First-principles data

Task: estimate the DFT-PBEsol result for F/Si(111) at +1% strain (remark: counted from the hydrogen-terminated face).
Answer: Δ(surface stress) -0.384 N/m